Calculations on the Lu–Cu complex (Lu_Hf–Cu_i) in m-HfO2 (in its lowest form at each charge) with DFT-HSE06 (remark: not checked against measurements) yield a change in formation energy at a hydrostatic volume change of -1.5% (charge 0) of 212 meV, a change in formation energy at a hydrostatic volume change of +1.5% (charge 0) of -212 meV, a change in formation energy at -2% biaxial strain in the (001) plane (charge 0) of 396 meV, a change in formation energy at +2% biaxial strain in the (001) plane (charge 0) of -401 meV, a change in formation energy at -1% strain under uniaxial stress along [100] (charge 0) of 70 meV and a change in formation energy at +1% strain under uniaxial stress along [100] (charge 0) of -71 meV.
With DFT-HSE06, we obtain for Ge on C's site next to interstitial C in C (Fd-3m) (in its lowest form at each charge) (remark: the spin is unsure) a change in formation energy at a hydrostatic volume change of -1.5% (charge 0) of 941 meV, a change in formation energy at a hydrostatic volume change of +1.5% (charge 0) of -918 meV, a change in formation energy at -2% biaxial strain in the (001) plane in the most favourable orientation (charge 0) of 1449 meV, a change in formation energy at +2% biaxial strain in the (001) plane in the most favourable orientation (charge 0) of -2548 meV, a change in formation energy at -1% strain under uniaxial stress along [110] in the most favourable orientation (charge 0) of 331 meV and a change in formation energy at +1% strain under uniaxial stress along [110] in the most favourable orientation (charge 0) of -680 meV.
Calculations on C on O's site next to interstitial K in alpha-quartz SiO2 (P3221) (in its lowest form at each charge) with DFT-HSE06 (remark: the supercell may bias an open shell's anisotropy; depends on the cell's size; not checked against measurements) yield a change in formation energy at a hydrostatic volume change of -1.5% (charge +1, Fermi level at the valence band top) of 126 meV, a change in formation energy at a hydrostatic volume change of +1.5% (charge +1, Fermi level at the valence band top) of -110 meV, a change in formation energy at -2% biaxial strain in the (001) plane (charge +1, Fermi level at the valence band top) of 359 meV, a change in formation energy at -1% strain under uniaxial stress along [100] in the most favourable orientation (charge +1, Fermi level at the valence band top) of 56 meV and a change in formation energy at +1% strain under uniaxial stress along [100] in the most favourable orientation (charge +1, Fermi level at the valence band top) of -105 meV.
With DFT-HSE06, we obtain for the Si–Zr complex (SiAl–ZrAl) in AlN (in its lowest form at each charge) (remark: not checked against measurements) a change in formation energy at a hydrostatic volume change of -1.5% (charge +1, Fermi level at the valence band top) of 121 meV, a change in formation energy at a hydrostatic volume change of +1.5% (charge +1, Fermi level at the valence band top) of -116 meV, a change in formation energy at -2% biaxial strain in the (001) plane (charge +1, Fermi level at the valence band top) of 236 meV, a change in formation energy at +2% biaxial strain in the (001) plane (charge +1, Fermi level at the valence band top) of -206 meV, a change in formation energy at -1% strain under uniaxial stress along [100] in the most favourable orientation (charge +1, Fermi level at the valence band top) of 6 meV and a change in formation energy at +1% strain under uniaxial stress along [100] in the most favourable orientation (charge +1, Fermi level at the valence band top) of -69 meV.
With DFT-HSE06, we obtain for Ga on Zr's site next to N on O's site in monoclinic ZrO2 (P21/c) (in its lowest form at each charge) (remark: not checked against measurements) a change in formation energy at a hydrostatic volume change of -1.5% (charge +4, Fermi level at the valence band top) of 129 meV, a change in formation energy at a hydrostatic volume change of +1.5% (charge +4, Fermi level at the valence band top) of -197 meV, a change in formation energy at -2% biaxial strain in the (001) plane (charge +4, Fermi level at the valence band top) of -98 meV, a change in formation energy at +2% biaxial strain in the (001) plane (charge +4, Fermi level at the valence band top) of -236 meV, a change in formation energy at -1% strain under uniaxial stress along [100] (charge +4, Fermi level at the valence band top) of -64 meV and a change in formation energy at +1% strain under uniaxial stress along [100] (charge +4, Fermi level at the valence band top) of 40 meV.
Calculations on the Ga–vacancy complex (GaIn–VO) in bixbyite In2O3 (Ia-3, cubic) (in its lowest form at each charge) with DFT-HSE06 (remark: not checked against measurements) yield a change in formation energy at a hydrostatic volume change of -1.5% (charge +2, Fermi level at the valence band top) of -81 meV, a change in formation energy at a hydrostatic volume change of +1.5% (charge +2, Fermi level at the valence band top) of 70 meV, a change in formation energy at -2% biaxial strain in the (001) plane in the most favourable orientation (charge +2, Fermi level at the valence band top) of -78 meV, a change in formation energy at +2% biaxial strain in the (001) plane in the most favourable orientation (charge +2, Fermi level at the valence band top) of 127 meV, a change in formation energy at -1% strain under uniaxial stress along [110] in the most favourable orientation (charge +2, Fermi level at the valence band top) of -38 meV and a change in formation energy at +1% strain under uniaxial stress along [110] in the most favourable orientation (charge +2, Fermi level at the valence band top) of -5 meV.
With DFT-HSE06, we obtain for the Ca–H complex (Ca_Al–H_i) in α-Al2O3 (R-3c, rhombohedral) (in its lowest form at each charge) (remark: the supercell may bias an open shell's anisotropy; not checked against measurements) a change in formation energy at a hydrostatic volume change of -1.5% (charge +2, Fermi level at the valence band top) of 409 meV, a change in formation energy at a hydrostatic volume change of +1.5% (charge +2, Fermi level at the valence band top) of -407 meV, a change in formation energy at -2% biaxial strain in the (001) plane (charge +2, Fermi level at the valence band top) of 869 meV, a change in formation energy at +2% biaxial strain in the (001) plane (charge +2, Fermi level at the valence band top) of -484 meV, a change in formation energy at -1% strain under uniaxial stress along [100] in the most favourable orientation (charge +2, Fermi level at the valence band top) of 92 meV and a change in formation energy at +1% strain under uniaxial stress along [100] in the most favourable orientation (charge +2, Fermi level at the valence band top) of -120 meV.
Calculations on Zn on Sn's site next to a vacancy of O in rutile SnO2 (P42/mnm) (in its lowest form at each charge) with DFT-HSE06 (remark: the supercell may bias an open shell's anisotropy; not checked against measurements) yield a change in formation energy at a hydrostatic volume change of -1.5% (charge +1, Fermi level at the valence band top) of 32 meV, a change in formation energy at a hydrostatic volume change of +1.5% (charge +1, Fermi level at the valence band top) of -51 meV, a change in formation energy at +2% biaxial strain in the (001) plane (charge +1, Fermi level at the valence band top) of -131 meV, a change in formation energy at -1% strain under uniaxial stress along [100] in the most favourable orientation (charge +1, Fermi level at the valence band top) of -1 meV and a change in formation energy at +1% strain under uniaxial stress along [100] in the most favourable orientation (charge +1, Fermi level at the valence band top) of -17 meV.
With DFT-HSE06, we obtain for a substitutional Be dopant (BeGe) in Ge (in its lowest form at each charge) a change in formation energy at a hydrostatic volume change of -1.5% (charge -2, Fermi level at the valence band top) of -70 meV, a change in formation energy at a hydrostatic volume change of +1.5% (charge -2, Fermi level at the valence band top) of 64 meV, a change in formation energy at -2% biaxial strain in the (001) plane (charge -2, Fermi level at the valence band top) of -332 meV, a change in formation energy at +2% biaxial strain in the (001) plane (charge -2, Fermi level at the valence band top) of -252 meV, a change in formation energy at -1% strain under uniaxial stress along [110] (charge -2, Fermi level at the valence band top) of -166 meV and a change in formation energy at +1% strain under uniaxial stress along [110] (charge -2, Fermi level at the valence band top) of -60 meV.
With DFT-HSE06, we obtain for the S–H complex (S_Si–H_i) in Si (in its lowest form at each charge) a change in formation energy at a hydrostatic volume change of -1.5% (charge 0) of 34 meV, a change in formation energy at a hydrostatic volume change of +1.5% (charge 0) of -39 meV and a change in formation energy at -1% strain under uniaxial stress along [110] in the most favourable orientation (charge 0) of -12 meV.
Calculations on the B–Sc complex (BC–ScSi) in 4H-SiC (in its lowest form at each charge) with DFT-HSE06 (remark: not checked against measurements) yield a change in formation energy at a hydrostatic volume change of -1.5% (charge 0) of 252 meV, a change in formation energy at a hydrostatic volume change of +1.5% (charge 0) of -250 meV, a change in formation energy at -2% biaxial strain in the (001) plane (charge 0) of 550 meV, a change in formation energy at +2% biaxial strain in the (001) plane (charge 0) of -608 meV, a change in formation energy at -1% strain under uniaxial stress along [100] in the most favourable orientation (charge 0) of 62 meV and a change in formation energy at +1% strain under uniaxial stress along [100] in the most favourable orientation (charge 0) of -181 meV.
Calculations on the Fe–vacancy complex (FeGa–VN) in GaN (in its lowest form at each charge) with DFT-HSE06 (remark: not checked against measurements) yield a change in formation energy at a hydrostatic volume change of -1.5% (charge +1, Fermi level at the valence band top) of -17 meV, a change in formation energy at a hydrostatic volume change of +1.5% (charge +1, Fermi level at the valence band top) of 1 meV, a change in formation energy at -2% biaxial strain in the (001) plane (charge +1, Fermi level at the valence band top) of -4 meV, a change in formation energy at +2% biaxial strain in the (001) plane (charge +1, Fermi level at the valence band top) of 23 meV, a change in formation energy at -1% strain under uniaxial stress along [100] in the most favourable orientation (charge +1, Fermi level at the valence band top) of 36 meV and a change in formation energy at +1% strain under uniaxial stress along [100] in the most favourable orientation (charge +1, Fermi level at the valence band top) of 20 meV.
With DFT-HSE06, we obtain for Re on the Ga site (ReGa) in GaP (in its lowest form at each charge) (remark: not checked against measurements) a change in formation energy at a hydrostatic volume change of -1.5% (charge -1, Fermi level at the valence band top) of -17 meV, a change in formation energy at a hydrostatic volume change of +1.5% (charge -1, Fermi level at the valence band top) of 16 meV, a change in formation energy at -2% biaxial strain in the (001) plane in the most favourable orientation (charge -1, Fermi level at the valence band top) of -154 meV, a change in formation energy at +2% biaxial strain in the (001) plane in the most favourable orientation (charge -1, Fermi level at the valence band top) of -169 meV, a change in formation energy at -1% strain under uniaxial stress along [110] in the most favourable orientation (charge -1, Fermi level at the valence band top) of -81 meV and a change in formation energy at +1% strain under uniaxial stress along [110] in the most favourable orientation (charge -1, Fermi level at the valence band top) of -60 meV.
With DFT-HSE06, we obtain for Al on Y's site next to Ge on Y's site in cubic Y2O3 (Ia-3) (in its lowest form at each charge) (remark: not checked against measurements) a change in formation energy at a hydrostatic volume change of -1.5% (charge +1, Fermi level at the valence band top) of -334 meV, a change in formation energy at a hydrostatic volume change of +1.5% (charge +1, Fermi level at the valence band top) of 306 meV, a change in formation energy at -2% biaxial strain in the (001) plane in the most favourable orientation (charge +1, Fermi level at the valence band top) of -618 meV, a change in formation energy at +2% biaxial strain in the (001) plane in the most favourable orientation (charge +1, Fermi level at the valence band top) of 329 meV, a change in formation energy at -1% strain under uniaxial stress along [110] in the most favourable orientation (charge +1, Fermi level at the valence band top) of -175 meV and a change in formation energy at +1% strain under uniaxial stress along [110] in the most favourable orientation (charge +1, Fermi level at the valence band top) of 32 meV.
With DFT-HSE06, we obtain for the Se–vacancy complex (SeAs–VGa) in GaAs (in its lowest form at each charge) a change in formation energy at a hydrostatic volume change of -1.5% (charge -1, Fermi level at the valence band top) of -86 meV, a change in formation energy at a hydrostatic volume change of +1.5% (charge -1, Fermi level at the valence band top) of 65 meV, a change in formation energy at +2% biaxial strain in the (001) plane in the most favourable orientation (charge -1, Fermi level at the valence band top) of -99 meV, a change in formation energy at -1% strain under uniaxial stress along [110] in the most favourable orientation (charge -1, Fermi level at the valence band top) of -130 meV and a change in formation energy at +1% strain under uniaxial stress along [110] in the most favourable orientation (charge -1, Fermi level at the valence band top) of -28 meV.
Calculations on Cd on the In site (CdIn) in InP (in its lowest form at each charge) with DFT-HSE06 yield a change in formation energy at a hydrostatic volume change of -1.5% (charge -1, Fermi level at the valence band top) of -2 meV, a change in formation energy at a hydrostatic volume change of +1.5% (charge -1, Fermi level at the valence band top) of 1 meV, a change in formation energy at -2% biaxial strain in the (001) plane (charge -1, Fermi level at the valence band top) of -81 meV, a change in formation energy at +2% biaxial strain in the (001) plane (charge -1, Fermi level at the valence band top) of -130 meV, a change in formation energy at -1% strain under uniaxial stress along [110] (charge -1, Fermi level at the valence band top) of -52 meV and a change in formation energy at +1% strain under uniaxial stress along [110] (charge -1, Fermi level at the valence band top) of -32 meV.